First-principles data

InAl3P4 (space group P-43m), Co on Al's site, an ordered alloy, with the pure elements as reservoirs by HSE06 (remark: a hybrid suits this metal reservoir poorly; not checked against measurements) → formation energy with Fermi level in mid gap 1.20 eV, most stable charge with Fermi level in mid gap -1 e, formation energy with Fermi level at valence band top (charge +1) 1.90 eV, formation energy with Fermi level at valence band top (charge 0) 2.02 eV, formation energy with Fermi level at valence band top (charge -1) 2.40 eV
alpha-Al2O3 (space group R-3c), Ca on Al's site next to Zr on Al's site, charge -1, spin 1/2, about C3 symmetry, nucleus: Ca with 6 O at 2.09 to 2.29 Å, part of the defect, 2.84 Å from the atom with the most spin by HSE06 (remark: the isotropic part lacks core polarization) → isotropic ⁴³Ca hyperfine coupling a -2.71 MHz, axial ⁴³Ca hyperfine coupling b (A∥ = a + 2b) -0.69 MHz
alpha-quartz SiO2 (space group P3221), As on Si's site next to Zr on Si's site, charge 0, spin 1/2, about C1 symmetry, nucleus: Si with 4 O at 1.61 to 1.63 Å, 3.11 Å from the atom with the most spin by PBEsol on HSE06 geometries (remark: this charge is never the stable one) → net spin on the atom (in its Voronoi cell) 0.010 electrons
hydroxylated monoclinic ZrO2(-111), with 4.5 bridging OH per nm², N atom (in C4H13HfN2O; bonded to 2 C and Hf, and to Zr of the surface) of the adsorbed product of the step O-Hf(NMe2)3* + H2O → O-Hf(NMe2)2(OH)* + HNMe2 (earlier: Hf(NMe2)4 binds at O-H and loses NMe2 as HNMe2), coverage 0.75 per nm² by PBEsol ΔSCF on r2SCAN+rVV10 geometries (remark: its lab check passed, but had no case like this; the product may have lower forms) → core-level N 1s binding energy (from the vacuum level of the adsorbate-free surface, calibrated to one measured line) 402.83 eV
Al-site Si with added H close to the a-Al2O3/a-InGaZnO4 interface, within non-crystalline Al2O3, 0.9 Å from interface no. 1 by TASK (remark: one site in one model; shallow levels aren't counted; the passivant doesn't stay bonded at the defect) → stable charge across the gap of amorphous InGaZnO4 2 e
a-GaZnO (Ga:Zn = 5:1), Ga atom (bonded to 5 O; 3.80 Å from the defect) at interstitial H (charge +1; as a hydroxyl; nearest metals Ga at 2.4 Å, Ga at 2.4 Å, Ga at 2.8 Å, Ga at 3.0 Å and Ga at 3.1 Å) by r2SCAN (remark: not checked against measurements; a learned potential made the glass; without the cell's charged background, about 0.2 eV higher per unit of positive charge; with the core hole its sign may differ) → initial-state Ga 1s binding-energy shift (relative to its element's mean in the defect-free film) 0.33 eV, initial-state Ga 1s binding-energy shift (relative to the same atom without the defect) 0.01 eV
o-HfO2 (space group Pca21), substitutional F on the O site complexed with substitutional N on the O site, charge +1, spin 1/2, on the O site with 3 Hf at a mean 2.10 Å and the O site with 3 Hf at a mean 2.10 Å, about C1 symmetry, nucleus: Hf with 6 O at 2.03 to 2.28 Å and 1 N at 2.20 Å, 2.2 Å from the atom with the most spin by DD-PBE0 on HSE06 geometries (remark: the electron may be partly the host's own; the isotropic part lacks core polarization) → isotropic ¹⁷⁷Hf hyperfine coupling a -19.8 MHz, axial ¹⁷⁷Hf hyperfine coupling b (A∥ = a + 2b) -0.43 MHz
cubic GaAs, substitutional Ir on the Ga site, charge 0, spin 1, about Cs symmetry, nucleus: Ga with 4 As at 2.45 to 2.49 Å, 3.99 Å from the atom with the most spin, mean of 2 alike by PBEsol on HSE06 geometries (remark: the ground state is unsure) → net spin on the atom (in its Voronoi cell) 0.017 electrons
SiCl4 adsorbed on Ru/Si-terminated CsCl-type RuSi(110) precovered with 3.1 PF3 per nm², slab area 0.97 × 10⁻¹⁴ cm² per cell by r2SCAN+rVV10//rev-vdW-DF2 (remark: the same calculation in rev-vdW-DF2 missed its lab check on clean surfaces) → adsorption energy (negative if bound) -0.64 eV, change in adsorption energy from the clean surface (positive if weaker) -0.11 eV
GaN(0001), with OH on three in four of the top Ga atoms and H2O on the rest, band of the Ga-O stretch of OH2 bonded to Ga (mixed with the torsion of OH bonded to Ga; 4 modes per cell), 1.0 nm² cell by r2SCAN+rVV10 (remark: the slab has an unscreened polarization field) → harmonic wavenumber (intensity-weighted mean) 476 cm-1, harmonic wavenumber with D in place of H 434 cm-1
wurtzite AlN (space group P63mc), Li on Al's site next to Ti on Al's site, charge +1, spin 1, about C1 symmetry, nucleus: Al with 4 N at 1.86 to 1.89 Å, 1.89 Å from the atom with the most spin by HSE06 (remark: the ground state is unsure; the isotropic part lacks core polarization) → principal ²⁷Al hyperfine value (smallest in size) -12.4 MHz, principal ²⁷Al hyperfine value (middle in size) -13.8 MHz, principal ²⁷Al hyperfine value (largest in size) -14.1 MHz
beta-SiC, substitutional Ca on the Si site, -1 charge state with 1 unpaired e⁻ by PBEsol (partly with r2SCAN force constants) + T-matrix (remark: not checked against measurements; the defect's scattering is probably a little low; a charged defect's resonance can depend on the cell's size; leaves out scattering by the defect's spin or reorientation; from a small supercell, whose images affect the defect strongly; sensitive to a small gap between the defect's levels) → lowest resonant phonon-scattering frequency (sharp or broad, from the scattering phase shifts) 2.6 THz